First-principles data

At the MACE-MPA-0 (machine-learned potential) level, RbKBa4Bi2O10 (C2/m) shows an enthalpy of formation of -1.99 eV per atom.